Computed values

compound & theory & remark & result \\
\hline
amorphous Si oxynitride with 87% N & r2SCAN+rVV10 & a learned potential made the glass; this method failed its lab check; its conductivities tend to be low & thermal conductivity at 300 K from Allen-Feldman theory 1.41 W m-1 K-1; thermal diffusivity κ/(ρc) at 300 K 0.682 mm²/s \\
amorphous Ge29Sb19Se29Te23 & r2SCAN with HSE06's shift & a learned potential made the glass & index of refraction at 1550 nm 4.208 \\
amorphous Al67Sc33 oxide & r2SCAN meta-GGA & a learned potential made the glass & static dielectric constant 11.687 \\
amorphous In0.6Sn0.24Si0.16O1.7 & r2SCAN+rVV10 & a learned potential made the glass; this method failed its lab check; its conductivities tend to be low & harmonic (Allen-Feldman) thermal conductivity at 100 K 0.390 W m-1 K-1; harmonic (Allen-Feldman) thermal conductivity at 150 K 0.508 W m-1 K-1; harmonic (Allen-Feldman) thermal conductivity at 200 K 0.588 W m-1 K-1; harmonic (Allen-Feldman) thermal conductivity at 250 K 0.643 W m-1 K-1; harmonic (Allen-Feldman) thermal conductivity at 400 K 0.729 W m-1 K-1; harmonic (Allen-Feldman) thermal conductivity at 500 K 0.755 W m-1 K-1 \\
amorphous Ga16Ge18Te66 & r2SCAN+rVV10 & a learned potential made the glass; this method failed its lab check; its conductivities tend to be low & harmonic (Allen-Feldman) thermal conductivity at 100 K 0.126 W m-1 K-1; harmonic (Allen-Feldman) thermal conductivity at 150 K 0.131 W m-1 K-1; harmonic (Allen-Feldman) thermal conductivity at 200 K 0.133 W m-1 K-1; harmonic (Allen-Feldman) thermal conductivity at 250 K 0.134 W m-1 K-1; harmonic (Allen-Feldman) thermal conductivity at 400 K 0.135 W m-1 K-1; harmonic (Allen-Feldman) thermal conductivity at 500 K 0.135 W m-1 K-1 \\
amorphous Ge31Sb16Se53 & r2SCAN+rVV10 & a learned potential made the glass & optical dielectric constant 11.2; static dielectric constant 27.2 \\
amorphous Si0.64Zr0.17Ca0.1Al0.09OxNy (N/(N+O) = 0.28) & r2SCAN+rVV10 & a learned potential made the glass; this method failed its lab check; its conductivities tend to be low & harmonic (Allen-Feldman) thermal conductivity at 100 K 0.416 W m-1 K-1; harmonic (Allen-Feldman) thermal conductivity at 150 K 0.588 W m-1 K-1; harmonic (Allen-Feldman) thermal conductivity at 200 K 0.709 W m-1 K-1; harmonic (Allen-Feldman) thermal conductivity at 250 K 0.798 W m-1 K-1; harmonic (Allen-Feldman) thermal conductivity at 400 K 0.956 W m-1 K-1; harmonic (Allen-Feldman) thermal conductivity at 500 K 1.01 W m-1 K-1 \\
amorphous Si0.67La0.28Al0.05OxNy (N/(N+O) = 0.19) & r2SCAN+rVV10 & a learned potential made the glass; this method failed its lab check; its conductivities tend to be low & harmonic (Allen-Feldman) thermal conductivity at 600 K 0.839 W m-1 K-1 \\
amorphous Al18Fe73Ta9 & r2SCAN meta-GGA & a learned potential made the glass; some cells are partly ordered & ρ 7.95 g/cm³ \\
amorphous Al0.66Si0.25Sc0.09O1.625 & HSE06 hybrid DFT & a learned potential made the glass & calculated band gap including tail states 5.621 eV \\
amorphous B7Co86Zr7 & r2SCAN meta-GGA & a learned potential made the glass & ρ 8.50 g/cm³ \\
amorphous Si–C–N–H (56 at.% Si, 26 at.% C, 5 at.% N and 13 at.% H, ρ = 2.048 g/cm³) & r2SCAN+rVV10 & a learned potential made the glass & elastic modulus (E) 100.454 GPa; mean bond distance 2.026 Å; formation energy E_f 0.159 eV/atom; calculated pressure -3.272 GPa \\